| Formula | Space group | System | Method | Calculated band gap [eV] | expt. |
|---|---|---|---|---|---|
| WNbSiGe | Pmm2 | - | HSE06 | 0.00 | - |
| MgTe | R3m | -0.5% biaxial strain in the (0001) plane | PBEsol | 2.39 | unstrained MgTe (zincblende, F-43m): band gap 3.4 eV (direct, low temperature) |
| Ga$_2$AlBP$_4$ | R3m | on the lattice of Ga2AlBAs4 | PBEsol | 0.62 | - |
| delafossite CuAlO$_2$ | R$\bar{3}$m | - | DD-RSH-CAM | 4.24 | - |